DFT results

AuCu₃OS in R3m, #160 | PBE+U+D3(BJ) (remark: doubtful: it relaxed to a cell whose proportions differ from the given one's by over 8%) | V/N: 17 Å^3/atom